Task: estimate the DFT (PBEsol) result for Mn/Ru(0001) (single adatom, B step, triangular microfacet) (remark: the same calculation in r2SCAN+rVV10 missed its lab check on metal adatoms).
Answer: adsorption energy at the base of the step, with respect to an isolated atom (negative means binding) -4.496 eV

Task: estimate the DFT (PBEsol) result for Cr/Pt(111) (single adatom, B step, triangular microfacet) (remark: the same calculation in r2SCAN+rVV10 missed its lab check on metal adatoms).
Answer: adsorption energy at the base of the step, with respect to an isolated atom (negative means binding) -4.593 eV

Q: What does r2SCAN+rVV10 give for Pd/Au(100), single adatom at a close-packed step (remark: this method missed its lab check on metal adatoms)?
A: The adsorption energy at the base of the step, with respect to an isolated atom (negative means binding) is -4.014 eV.

Q: What does r2SCAN+rVV10 give for Rh/Ni(100), single adatom at a close-packed step (remark: this method missed its lab check on metal adatoms)?
A: The adsorption energy at the base of the step, with respect to an isolated atom (negative means binding) is -5.363 eV.

Q: What does RPBE give for an isolated Mn adatom at the A step of stepped Ir(111) (square microfacet) (remark: the same calculation in r2SCAN+rVV10 missed its lab check on metal adatoms)?
A: The adsorption energy at the base of the step, with respect to an isolated atom (negative means binding) is -4.294 eV.

Q: What does DFT (PBEsol) give for a single Nb adatom at a close-packed step of Al(100) (remark: the same calculation in r2SCAN+rVV10 missed its lab check on metal adatoms; the adatom is metastable, as it's lower once it enters or rearranges the surface; functionals disagree on its spin)?
A: The adsorption energy at the base of the step, with respect to an isolated atom (negative means binding) is -5.716 eV.

Q: What does DFT (PBEsol) give for Cu/V(110), single adatom at a close-packed step (remark: the same calculation in r2SCAN+rVV10 missed its lab check on metal adatoms)?
A: The adsorption energy at the base of the step, with respect to an isolated atom (negative means binding) is -4.302 eV.

Q: What does RPBE give for an isolated Co adatom at the A step of stepped Pd(111) (square microfacet) (remark: the same calculation in r2SCAN+rVV10 missed its lab check on metal adatoms; the adatom is metastable, as it's lower once it enters or rearranges the surface; the slab's magnetism may be an artefact)?
A: The adsorption energy at the base of the step, with respect to an isolated atom (negative means binding) is -3.812 eV.

Q: What does RPBE give for Nb/Cu(111) (single adatom, B step, triangular microfacet) (remark: the same calculation in r2SCAN+rVV10 missed its lab check on metal adatoms; the adatom is metastable, as it's lower once it enters or rearranges the surface; functionals disagree on its spin)?
A: The adsorption energy at the base of the step, with respect to an isolated atom (negative means binding) is -3.958 eV.

Q: What does DFT (PBEsol) give for Zr/Ag(100), single adatom at a close-packed step (remark: the same calculation in r2SCAN+rVV10 missed its lab check on metal adatoms; the adatom is metastable, as it's lower once it enters or rearranges the surface; functionals disagree on its spin)?
A: The adsorption energy at the base of the step, with respect to an isolated atom (negative means binding) is -4.842 eV.

Task: estimate the DFT (PBEsol) result for Ta/Rh(111) (single adatom, B step, triangular microfacet) (remark: the same calculation in r2SCAN+rVV10 missed its lab check on metal adatoms; the adatom is metastable, as it's lower once it enters or rearranges the surface).
Answer: adsorption energy at the base of the step, with respect to an isolated atom (negative means binding) -9.688 eV

Task: estimate the DFT (PBEsol) result for Mo/Re(0001) (single adatom, B step, triangular microfacet) (remark: the same calculation in r2SCAN+rVV10 missed its lab check on metal adatoms).
Answer: adsorption energy at the base of the step, with respect to an isolated atom (negative means binding) -6.679 eV

Task: estimate the DFT (PBEsol) result for In/W(110), single adatom at a close-packed step (remark: the same calculation in r2SCAN+rVV10 missed its lab check on metal adatoms).
Answer: adsorption energy at the base of the step, with respect to an isolated atom (negative means binding) -4.039 eV